{"formula": "unpassivated, adsorbate-free Si(001) surface, 2×1", "case": "reaction BH3(g) → BH2* + H* (dissociative adsorption; BH2 goes to the Ge atom and H to the Si atom) at the two atoms of one dimer (bare Si and bare Ge), surface supercell of 2.36 nm²", "xc": "HSE06-D3(BJ)//r2SCAN+rVV10", "remark": "r2SCAN+rVV10 missed its lab check on barriers; other bonds change too", "reverse reaction barrier [eV]": 0.20}
{"formula": "H₂* → 2 H* on N(CH₃)₂-precovered Mo(110) (2.7 N(CH₃)₂/nm²)", "case": "A = 1.12 nm²", "xc": "rev-vdW-DF2", "remark": "this method missed its lab check on clean surfaces' barriers; an adsorbed state may be short-lived; the top lies below the separated reactants or products", "E_TS − E_IS, with the adsorbed reactant as initial state [eV]": -0.01}
{"formula": "In-doped wurtzite AlN with In on 8.33% of cation sites", "case": "(0001)-oriented film at +1% biaxial strain, single Al₄₄In₄N₄₈ special quasirandom structure", "xc": "r2SCAN+rVV10", "remark": "this method missed its lab check", "kt2 (electromechanical coupling) [%]": 8.2}
{"formula": "antipolar Pbca ZrO₂ co-doped with 12.5% Al on the cation sublattice and 6.25% F on the anion sublattice", "case": "zero external stress, random alloy modelled by one Zr₂₈Al₄O₆₀F₄ SQS", "xc": "PBEsol", "remark": "not checked against measurements", "shortest axis of the pseudocubic unit cell [Å]": 5.015, "second-longest pseudocubic lattice parameter [Å]": 5.054, "longest pseudocubic axis [Å]": 5.226}
{"formula": "TiO₂:Ga,Sb (rutile, 4 Ga_Ti + 4 Sb_Ti in 8 f.u.)", "case": "minimum-energy configuration among those sampled, fully optimized, P-421m symmetry, axes as in undistorted rutile, ordered a ≤ b", "xc": "LDA", "remark": "not checked against measurements", "lattice constant a [Å]": 4.576, "b [Å]": 4.576, "unit-cell dimension c [Å]": 3.041, "V/Z [Å³]": 31.84}
{"formula": "NH₂- and NH-covered beta-phase Si₃N₄(0001) (6.0 and 6.0 per nm², respectively)", "case": "Ga atom (in CH5GaN; bonded to N and C, and to 2 N of the surface) of the adsorbed product of the step N-GaMe2* + NH3 → N-GaMe(NH2)* + CH4 (earlier: GaMe3 binds at N-H and loses Me as CH4), surface coverage 0.67 nm⁻²", "xc": "r2SCAN+rVV10", "remark": "the product may have lower forms", "gallium–nitrogen bond length [Å]": 1.88, "gallium–carbon bond length [Å]": 1.99, "shortest Ga–N bond length to the surface [Å]": 1.94, "longest Ga–N bond length to the surface [Å]": 2.07, "z − z(top heavy atom of the adsorbate-free surface) [Å]": 0.3}
{"formula": "P21/c HfO₂ with 18.8% of the cations replaced by Er, charge-balanced by O vacancies at 4.69% site concentration", "case": "zero external stress, random alloy modelled by one Hf₂₆Er₆O₆₁ SQS", "xc": "r2SCAN", "remark": "not checked against measurements; the polar phase is strongly distorted", "E − E_Pca2_1 [meV per formula unit]": -21.4}
{"formula": "bare Cu(111)", "case": "reaction [C4H9S]* + Hf(OiPr)4 → OiPr* + [C4H9S]Hf(OiPr)3 (Hf(OiPr)4 = tetraisopropoxohafnium) at a full inhibitor layer of butanethiol (bound by BuSH → C4H9S* + ½ H2; 6.1 per nm²), less one molecule per cell,, 1.48 nm² cell, gas at 10 Pa", "xc": "transition-state theory on optB88-vdW//r2SCAN+rVV10", "remark": "not checked against measurements; a higher saddle may lie on the way; a surface atom is drawn up, over an unknown barrier; an inhibitor lifts off the surface, over an unknown barrier; from a constrained structure, not a true saddle; the true top may be higher; with estimated vibrations", "base-10 logarithm of the unimolecular rate constant from the adsorbed state in s⁻¹ at 250 °C": -12.5}
{"formula": "aqueous [Pd(C6H5N3)(H2O)3]²⁺", "case": "square planar, singlet, ligand bound by 1 ring N, protonated at ring N; ligand, in any protonation state: benzotriazole", "xc": "ωB97M-V/SMD//B3LYP-D4 with no outer waters", "Pd charge in Knizia's intrinsic atomic orbital scheme [e]": 1.04, "intrinsic atomic orbital charge on the benzotriazole ligand [e]": 0.33, "mean q_IAO per H₂O ligand [e]": 0.21, "intrinsic atomic orbital (IAO) charge of the most positive hydrogen [e]": 0.454}
{"formula": "cubic boron monoarsenide", "case": "V(B)-Hᵢ associate, lowest formation energy configuration for each q", "xc": "DD-r2SCAN", "remark": "not checked against measurements", "algebraically smallest eigenvalue of P_ij, the elastic dipole tensor, in the -2 charge state with E_F at the valence-band edge (positive if the crystal expands) [eV]": 0.8, "intermediate principal double-force moment of the defect (elastic dipole, positive = expansive), charge -2, Fermi level at the top of the valence band [eV]": 3.2, "largest elastic dipole eigenvalue at charge -2, Fermi energy at the valence-band maximum (positive if the lattice expands) [eV]": 3.2}
{"formula": "InGaZnO4", "sg": "P2/m", "case": "Al on Zn's site next to interstitial O, Ga and Zn ordered in rows, charge 0, spin 1/2, about C1 symmetry, nucleus: O with 1 Al at 1.79 Å, 1 Ga at 1.82 Å and 1 O at 2.05 Å, part of the defect and with the most spin", "xc": "HSE06", "remark": "this charge is never the stable one", "atomic p spin population ρ_p (PAW sphere) [electrons]": 0.453}
{"formula": "amorphous SiO2 with 4.1 OH per nm²", "case": "reaction OH* + triazole → C2H2N3* + H2O (triazole = 1,2,4-triazole), 1.45 nm² cell, gas at 10 Pa", "xc": "transition-state theory on optB88-vdW//r2SCAN+rVV10", "remark": "not checked against measurements; one patch of a glass that a learned potential made; the slab has a lower form", "activation energy from the local Arrhenius slope for gaseous product desorption at 250 °C [eV]": 0.64, "decadic logarithm of the rate constant for release of the gaseous product from the surface in s⁻¹ at 250 °C": 9.2}
{"formula": "Ti(N(CH3)2)2(HCl)(NH2)Cl adsorbed on N/Ti-terminated TiN(100)", "xc": "rev-vdW-DF2", "net QTAIM charge on the adsorbate [e]": -0.72, "work function change upon adsorption at one adsorbate per 1.34 nm² [eV]": 0.06, "top harmonic vibrational frequency of the adsorbed species [cm⁻¹]": 3462}
{"formula": "Ba3Ge2N2", "sg": "P21/m", "case": "r2SCAN structure, axes b < a < c", "xc": "PBEsol + Boltzmann transport with a constant relaxation time", "remark": "the same calculation in r2SCAN missed its lab check on Hall coefficients for a constant mean free path; without dispersion, so weakly bound layers or chains may lie too far apart; a component's sign depends on the scattering that is assumed; so anisotropic that a polycrystal's value can lie far from the mean; numerically unsure, as it hardly conducts in one direction", "direction-averaged ordinary low-field Hall coefficient R_H at 295 K (negative for electrons) [×10⁻¹⁰ m³/C]": -15.1}
{"formula": "gas-phase dissociative electron attachment e⁻ + GaHMeCl → GaHMe⁻ + Cl", "xc": "ωB97M-V//ωB97X-D3(BJ)", "remark": "not checked against measurements", "thermochemical onset at 0 K [eV]": 3.61}
{"formula": "reactant-complex minimum on the gas-phase potential energy surface for Al(CH₃)₃ + SiCl(OSiH₃)₃ → Al(CH₃)₂Cl + Si(CH₃)(OSiH₃)₃", "case": "singlet; second reactant: a molecular model of a chloride; surface modeled: silica", "xc": "PBE0-D3(BJ)//ωB97X-D3(BJ)", "remark": "not checked against measurements", "enthalpy relative to the separated reactants at 298 K [kJ/mol]": -51.9}
{"formula": "loss of Br⁻ from gaseous SiF₂ClBr⁻ to give SiF₂Cl", "xc": "ωB97M-V//ωB97X-D3(BJ)", "remark": "not checked against measurements", "dissociation energy (T = 0 K) [eV]": 1.59}
{"formula": "otherwise clean Si(001)-2×1 with in-plane strain ε∥ = −3.0%", "case": "reaction SiH2* → SiH* + H* (decomposition of an adsorbed fragment; the group's H moves to a surface Si atom that is two bonds from its site) bridging the two atoms of one dimer (Si and Si), surface supercell of 2.22 nm²", "xc": "r2SCAN+rVV10", "remark": "not checked against measurements; the path was followed in a higher electronic state", "ΔE_rxn [eV]": 0.13}
{"formula": "oxygen-deficient Y-doped rutile TiO₂ (2 Ti-site Y and 1 O vacancy in 8 f.u.)", "case": "(101) epilayer commensurately strained on SnO₂, most stable atomic arrangement identified, sp. gr. P1", "xc": "r2SCAN+rVV10", "remark": "not checked against measurements", "energy cost of straining the stress-free cell [meV per formula unit]": 1.7, "mean in-plane stress σ_∥ (tension positive) [GPa]": 1.3, "in-plane misfit strain from the basal lattice constant (tensile positive) [%]": 0.20, "in-plane strain imposed via lattice parameter c (positive = tensile) [%]": 2.05}
{"formula": "the gas-phase ion-pair formation e⁻ + CrOCl → CrCl⁺ + O⁻ + e⁻", "xc": "B2GP-PLYP-D3(BJ)//ωB97X-D3(BJ)", "remark": "not checked against measurements; spin-contaminated", "thermochemical onset at 0 K [eV]": 11.42}
{"formula": "the second transition state in the aqueous cleavage of the Si-N bond of Si(CH3)(NH2)2-NHSiH3 (a cluster model of SiCN) by HF2⁻", "case": "3 further explicit waters, etchant at 1 mol/L, associative path; at this point: 2 H transfers", "xc": "ωB97M-V/SMD//B3LYP-D4", "Si-N Wiberg bond order (bond to the leaving group)": 0.56, "intrinsic atomic orbital (IAO) charge on the Si center [e]": 1.71, "IAO partial charge of the leaving nitrogen atom [e]": -1.00}
{"formula": "zinc-blende GaAs", "sg": "F-43m", "case": "Pt on Ga's site", "xc": "HSE06", "upper limit of the stable charge-state range [e]": 1}
{"formula": "HfZrO4", "sg": "Pc", "case": "vacancy of Zr, net spin 0 μB at charge -2 and 1 μB at charge -3, in a metastable form at charge -2", "xc": "HISS", "remark": "a lower electronic state was found; one charge is never the lowest (negative U); one vibration describes it poorly; the host also self-traps holes; such barriers missed their lab check, and real ones can be far lower", "classical thermal barrier for hole capture from the 1D configuration-coordinate model, starting charge state -3 [eV]": 0.24}
{"formula": "gaseous norbornadiene⁺", "case": "doublet, cation of: bicyclo[2.2.1]hepta-2,5-diene", "xc": "ωB97X-D3(BJ)", "E_ZPE [eV]": 3.526}
{"formula": "5-layer WS₂ slab with the stacking sequence AbA-BaB-AbA-BaB-AbA", "case": "site letters run upward through the stack, cations lowercase and anions uppercase", "xc": "r2SCAN+rVV10", "remark": "not checked against measurements", "avg. ESP at layer 2 atoms minus avg. ESP at layer 1 atoms (bottom-up numbering) [mV]": 6.9, "sheet density of electrons donated by layer 1 to layer 2 above [×10¹² cm⁻²]": -0.07, "avg. ESP at layer 3 atoms minus avg. ESP at layer 2 atoms (bottom-up numbering) [mV]": 0.3, "sheet density of electrons donated by layer 2 to layer 3 above [×10¹² cm⁻²]": 0.00, "avg. ESP at layer 4 atoms minus avg. ESP at layer 3 atoms (bottom-up numbering) [mV]": -0.3, "sheet density of electrons donated by layer 3 to layer 4 above [×10¹² cm⁻²]": 0.00}
{"formula": "tetragonal (P42/nmc) ZrO2 with Gd on 12.5% of the cation sites, Ge on 6.25% of the cation sites and compensating vacancies on 3.12% of the O sites", "case": "stress-free, one quasi-random Zr26Gd4Ge2O62 cell", "xc": "r2SCAN+rVV10", "remark": "this method missed its lab check; the polar phase is strongly distorted", "E − E_Pca2_1 [meV per formula unit]": -52.8}
{"formula": "gas-phase dissociation MoCl4(OEt) → MoCl3(OEt) + Cl", "xc": "ωB97M-V//ωB97X-D3(BJ)", "remark": "not checked against measurements", "bond strength (BDE, 0 K) [eV]": 2.27}
{"formula": "bare W(110)", "case": "bis(cyclopentadienyl)dimethylhafnium adsorbed on a full inhibitor layer of 3-hexyne (bound by hexyne → C6H9* + ½ H2; 3.4 per nm²), less one molecule per cell,, 1.48 nm² cell", "xc": "transition-state theory on rev-vdW-DF2//r2SCAN+rVV10", "remark": "not checked against measurements; with estimated vibrations", "E_a(molecular desorption, 250 °C) in the Arrhenius rate law [eV]": 0.56, "log10 of the molecular desorption rate constant in s⁻¹ at 150 °C": 11.2, "log10 of the molecular desorption rate constant in s⁻¹ at 250 °C": 12.4}
{"formula": "gaseous PdCl2(PMe3)", "case": "name: dichloro(trimethylphosphine)palladium", "xc": "r2SCAN-D4//ωB97X-D3(BJ)", "remark": "not checked against measurements", "vertical ionization energy [eV]": 8.30, "ionization energy (adiabatic) [eV]": 8.18, "VEA [eV]": 1.28, "adiabatic EA [eV]": 1.85, "anion vertical detachment energy [eV]": 2.31}
{"formula": "beta-gallium sesquioxide", "case": "Feᵢ defect, in the lowest-energy configuration along its migration path", "xc": "r2SCAN", "remark": "a rival form or path lies close; not checked against measurements", "relaxation volume in charge state +2 with the Fermi level at the valence band maximum [Å³]": 15.9, "defect relaxation volume in charge state +2 at E_F = E_CBM [Å³]": 30.4}
{"formula": "splitting of the silicon model compound Si(SiH₃)F₂-SiH₃ at the Si-Si bond by NH₃ in water", "case": "1 M etchant, 3 more waters treated explicitly, associative channel", "xc": "ωB97M-V/SMD//B3LYP-D4", "remark": "this method missed its lab check; the change with temperature is unreliable", "Gibbs free energy barrier at 80 °C (largest rise from the reactants or any preceding minimum, including off-path minima) [kJ/mol]": 108.3, "log10 k (Eyring, per bond, k in s⁻¹, 80 °C, 1 M etchant)": -3.2}
{"formula": "tungsten monocarbide", "sg": "P-6m2, hexagonal", "case": "vacancy-assisted Ni migration, replacing tungsten, with a tungsten-site vacancy as its partner", "xc": "r2SCAN", "remark": "not checked against measurements; activation energies built on it missed their lab check", "barrier to migration parallel to the (001) plane [eV]": 3.38, "upper limit on the migration energy for diffusion in all three dimensions [eV]": 4.24, "highest transition-state energy among the impurity hops, referenced to the ground-state impurity–vacancy complex [eV]": 2.09}